First-principles data

compound & symmetry & method & result \\
\hline
BeZnSn2As4 & I-42m & DFT-r2SCAN & electron density of states mass 0.22 m_e; effective density of conduction states at 300 K 2.7e+18 per cm³; distance to the next conduction band 1.78 eV; hole mass 0.31 m_e; hole density of states mass 0.67 m_e; effective density of valence states at 300 K 1.4e+19 per cm³ \\
La$_5$InS$_8$ & I-4, tetragonal & DFT-r2SCAN & electron density of states mass 0.94 m_e; effective density of conduction states at 300 K 2.3e+19 per cm³; distance to the next conduction band 0.24 eV; hole mass 0.90 m_e; hole density of states mass 1.4 m_e; effective density of valence states at 300 K 4.1e+19 per cm³ \\
Ca4Mg4Fe3H22 & P-43m & DFT-r2SCAN & electron density of states mass 0.93 m_e; effective density of conduction states at 300 K 2.3e+19 per cm³; distance to the next conduction band 0.16 eV; hole mass 12 m_e; hole density of states mass 24 m_e; effective density of valence states at 300 K 2.9e+21 per cm³ \\
K$_2$MnCl$_4$·2H$_2$O & I-42m, tetragonal & r2SCAN+U & electron density of states mass 0.41 m_e; effective density of conduction states at 300 K 6.7e+18 per cm³; distance to the next conduction band of its spin 0.25 eV; hole mass 2.7 m_e; hole density of states mass 4.3 m_e; effective density of valence states at 300 K 2.3e+20 per cm³ \\
ScZrMoO$_6$ & P4$_2$nm, tetragonal & r2SCAN+U & electron density of states mass 4.8 m_e; effective density of conduction states at 300 K 2.6e+20 per cm³; distance to the next conduction band of its spin 0.00 eV; hole mass 12 m_e; hole density of states mass 10 m_e; effective density of valence states at 300 K 8e+20 per cm³ \\
Fr$_2$NbCl$_6$ & Fm-3m, cubic & r2SCAN+rVV10 & electron density of states mass 9.3 m_e; effective density of conduction states at 300 K 7.1e+20 per cm³; distance to the next conduction band of its spin 0.00 eV; distance to the conduction bottom of the other spin 0.43 eV; hole mass 16 m_e; hole density of states mass 13 m_e \\
SrEuNiWO6 & F-43m & r2SCAN+U & electron density of states mass 7.8 m_e; effective density of conduction states at 300 K 5.5e+20 per cm³; distance to the next conduction band of its spin 0.05 eV; hole mass 34 m_e; hole density of states mass 17 m_e; effective density of valence states at 300 K 1.7e+21 per cm³ \\
Bi$_2$In$_4$S$_9$ & P2$_1$/m, monoclinic & r2SCAN+rVV10 & electron density of states mass 0.65 m_e; effective density of conduction states at 300 K 1.3e+19 per cm³; distance to the next conduction band 0.11 eV; hole mass 1.8 m_e; hole density of states mass 3.1 m_e; effective density of valence states at 300 K 1.4e+20 per cm³ \\
C12H18O5 & P-1 & r2SCAN+rVV10 & electron density of states mass 8.3 m_e; effective density of conduction states at 300 K 6e+20 per cm³; distance to the next conduction band 0.12 eV; hole mass 13 m_e; hole density of states mass 9.9 m_e; effective density of valence states at 300 K 7.8e+20 per cm³ \\
LiY$_2$PtO$_6$ & P2$_1$/c, monoclinic & DFT-r2SCAN & electron density of states mass 8.1 m_e; effective density of conduction states at 300 K 5.8e+20 per cm³; distance to the next conduction band of its spin 0.00 eV; hole mass 4.5 m_e; hole density of states mass 8.5 m_e; effective density of valence states at 300 K 6.2e+20 per cm³ \\
Rb$_2$K$_3$InPb$_8$ & R-3m, rhombohedral & DFT-r2SCAN & electron density of states mass 0.81 m_e; effective density of conduction states at 300 K 1.8e+19 per cm³; distance to the next conduction band 0.07 eV; hole mass 0.16 m_e; hole density of states mass 0.56 m_e; effective density of valence states at 300 K 1.1e+19 per cm³ \\
Cs$_2$AlF$_5$ (cesium pentafluoroaluminate) & Pmn2$_1$, orthorhombic & DFT-r2SCAN & electron density of states mass 0.53 m_e; effective density of conduction states at 300 K 9.7e+18 per cm³; distance to the next conduction band 0.85 eV; hole density of states mass 21 m_e; effective density of valence states at 300 K 2.5e+21 per cm³; distance to the next valence band 0.00 eV \\
RhK₂Cl₂F₄ & #139 & DFT-r2SCAN & electron density of states mass 8.7 m_e; effective density of conduction states at 300 K 6.4e+20 per cm³; distance to the next conduction band of its spin 1.88 eV; distance to the conduction bottom of the other spin 1.44 eV; hole mass 3.0 m_e; hole density of states mass 4.3 m_e \\
Eu$_2$(SO$_4$)$_3$ & R-3c, rhombohedral & DFT-r2SCAN & electron density of states mass 7.6 m_e; effective density of conduction states at 300 K 5.2e+20 per cm³; distance to the next conduction band of its spin 0.00 eV; distance to the conduction bottom of the other spin 3.91 eV; hole mass 10 m_e; hole density of states mass 7.7 m_e \\
olivine-type Mn$_2$SiS$_4$ & Pnma, orthorhombic & DFT-r2SCAN & electron density of states mass 1.0 m_e; effective density of conduction states at 300 K 2.7e+19 per cm³; distance to the next conduction band of its spin 0.21 eV; hole mass 1.1 m_e; hole density of states mass 1.8 m_e; effective density of valence states at 300 K 6e+19 per cm³ \\
Ca$_2$LaNbO$_6$ & R3, rhombohedral & DFT-r2SCAN & electron density of states mass 16 m_e; effective density of conduction states at 300 K 1.6e+21 per cm³; distance to the next conduction band 0.01 eV; hole mass 4.7 m_e; hole density of states mass 13 m_e; effective density of valence states at 300 K 1.2e+21 per cm³ \\